monoclinic HfO2, lanthanum–aluminum complex (LaHf–AlHf), charge -1, spin 1/2, about C1 symmetry, nucleus: O with 3 Hf at 2.05 to 2.12 Å, 4.76 Å from the atom with the most spin
functional: HSE06
remark: this charge is never the stable one
principal ¹⁷O hyperfine value (smallest in size): -1.60 MHz
principal ¹⁷O hyperfine value (middle in size): -1.73 MHz
principal ¹⁷O hyperfine value (largest in size): -11.5 MHz
core-polarization part of the isotropic ¹⁷O hyperfine coupling: 2.53 MHz

beta-Ga2O3 (space group C2/m), C on O's site next to Ge on Ga's site, charge 0, spin 1/2, on the Ga site with 4 O at a mean 1.84 Å and the O site with 3 Ga at a mean 1.87 Å, about C1 symmetry, nucleus: O with 1 Ge at 1.81 Å and 3 Ga at 2.03 to 2.22 Å, 2.96 Å from the atom with the most spin
functional: HSE06
principal ¹⁷O hyperfine value (smallest in size): -4.47 MHz
principal ¹⁷O hyperfine value (middle in size): -4.66 MHz
principal ¹⁷O hyperfine value (largest in size): -10.4 MHz
core-polarization part of the isotropic ¹⁷O hyperfine coupling: 1.19 MHz

alpha-Al2O3, silicon–carbon complex (SiAl–CAl), charge +1, spin 1/2, about C3 symmetry, nucleus: O with 4 Al at 1.84 to 1.96 Å, 2.57 Å from the atom with the most spin, mean of 3 alike
functional: HSE06
principal ¹⁷O hyperfine value (smallest in size): -3.96 MHz
principal ¹⁷O hyperfine value (middle in size): -4.14 MHz
principal ¹⁷O hyperfine value (largest in size): -12.3 MHz
core-polarization part of the isotropic ¹⁷O hyperfine coupling: 1.73 MHz

zircon-type HfSiO4, vacancy–phosphorus complex (VHf–PSi), charge 0, spin 1/2, about C1 symmetry, nucleus: O with 1 Si at 1.63 Å and 2 Hf at 2.10 to 2.33 Å, 2.76 Å from the atom with the most spin
functional: HSE06
remark: this charge is never the stable one
principal ¹⁷O hyperfine value (smallest in size): -0.65 MHz
principal ¹⁷O hyperfine value (middle in size): -0.78 MHz
principal ¹⁷O hyperfine value (largest in size): -17.3 MHz
core-polarization part of the isotropic ¹⁷O hyperfine coupling: 4.31 MHz

hexagonal La2O3, chromium-on-lanthanum substitution (CrLa), charge -1, spin 2, about C1 symmetry, nucleus: O with 1 Cr at 2.11 Å and 5 La at 2.67 to 2.97 Å, 2.11 Å from the atom with the most spin
functional: HSE06
principal ¹⁷O hyperfine value (smallest in size): 0.23 MHz
principal ¹⁷O hyperfine value (middle in size): -1.02 MHz
principal ¹⁷O hyperfine value (largest in size): 3.64 MHz
core-polarization part of the isotropic ¹⁷O hyperfine coupling: -0.13 MHz

indium phosphide InP, vacancy–oxygen complex (VIn–OP), charge -1, spin 1/2, about Cs symmetry, nucleus: O with 3 In at 2.18 Å, part of the defect, 4.82 Å from the atom with the most spin
functional: HSE06
principal ¹⁷O hyperfine value (smallest in size): -0.04 MHz
principal ¹⁷O hyperfine value (middle in size): 0.33 MHz
principal ¹⁷O hyperfine value (largest in size): 0.38 MHz
core-polarization part of the isotropic ¹⁷O hyperfine coupling: 0.08 MHz

C-type Y2O3, vacancy–nitrogen complex (VY–NO), charge -3, spin 1/2, on the Y site with 6 O at a mean 2.28 Å, about C1 symmetry, nucleus: O with 4 Y at 2.23 to 2.43 Å, 2.87 Å from the atom with the most spin
functional: HSE06
principal ¹⁷O hyperfine value (smallest in size): -1.34 MHz
principal ¹⁷O hyperfine value (middle in size): -1.41 MHz
principal ¹⁷O hyperfine value (largest in size): -9.69 MHz
core-polarization part of the isotropic ¹⁷O hyperfine coupling: 2.10 MHz

m-ZrO2, hydrogen–calcium complex (H_{i}–Ca_{Zr}), charge 0, spin 1/2, about C1 symmetry, nucleus: O with 3 Zr at 2.11 to 2.17 Å and 1 O at 2.30 Å, 2.3 Å from the atom with the most spin
functional: HSE06
remark: this charge is never the stable one
principal ¹⁷O hyperfine value (smallest in size): -1.70 MHz
principal ¹⁷O hyperfine value (middle in size): -2.68 MHz
principal ¹⁷O hyperfine value (largest in size): -157 MHz
core-polarization part of the isotropic ¹⁷O hyperfine coupling: 44.2 MHz

wurtzite ZnO (space group P63mc), Ir on Zn's site, charge +2, spin 1/2, about Cs symmetry, nucleus: O with 1 Ir at 1.94 Å and 3 Zn at 2.01 to 2.10 Å, 1.94 Å from the atom with the most spin, mean of 2 alike
functional: HSE06
remark: sensitive to the k-mesh
principal ¹⁷O hyperfine value (smallest in size): -3.45 MHz
principal ¹⁷O hyperfine value (middle in size): -10.5 MHz
principal ¹⁷O hyperfine value (largest in size): -67.4 MHz
core-polarization part of the isotropic ¹⁷O hyperfine coupling: 14.0 MHz

alpha-quartz SiO2 (space group P3221), sulfur–boron complex (SO–BSi), charge 0, spin 1/2, about C1 symmetry, nucleus: O with 2 Si at 1.61 Å, 3.19 Å from the atom with the most spin
functional: HSE06
principal ¹⁷O hyperfine value (smallest in size): -4.33 MHz
principal ¹⁷O hyperfine value (middle in size): -4.35 MHz
principal ¹⁷O hyperfine value (largest in size): -10.0 MHz
core-polarization part of the isotropic ¹⁷O hyperfine coupling: 1.27 MHz

HfZrO4 (space group Pc), Sr on Hf's site next to a vacancy of O, polar orthorhombic phase, Hf and Zr in alternate (001) planes, charge -1, spin 1/2, on the O site with 2 Hf and 1 Zr at a mean 2.11 Å, about C1 symmetry, nucleus: O with 2 Hf at 2.04 to 2.26 Å and 2 Zr at 2.15 to 2.27 Å, 5.48 Å from the atom with the most spin
functional: HSE06
principal ¹⁷O hyperfine value (smallest in size): -7.81 MHz
principal ¹⁷O hyperfine value (middle in size): -7.86 MHz
principal ¹⁷O hyperfine value (largest in size): -12.0 MHz
core-polarization part of the isotropic ¹⁷O hyperfine coupling: 0.91 MHz

indium gallium zinc oxide InGaZnO4 (space group P2/m), tungsten–nitrogen complex (WIn–NO), Ga and Zn ordered in rows, charge +1, spin 1/2, on the In site with 6 O at a mean 2.19 Å and the O site with 1 Ga and 3 In at a mean 2.15 Å, about Cs symmetry, nucleus: O with 1 Ga at 1.96 Å and 3 In at 2.18 to 2.22 Å, 4.09 Å from the atom with the most spin, mean of 2 alike
functional: HSE06
remark: sensitive to the k-mesh
principal ¹⁷O hyperfine value (smallest in size): -6.04 MHz
principal ¹⁷O hyperfine value (middle in size): -6.15 MHz
principal ¹⁷O hyperfine value (largest in size): -9.67 MHz
core-polarization part of the isotropic ¹⁷O hyperfine coupling: 0.84 MHz